Simulation summary

crystal & symmetry & functional & volume per atom [Å³/atom] \\
\hline
CuCdInSe3 & I-42d & r2SCAN+rVV10 & 25.5 \\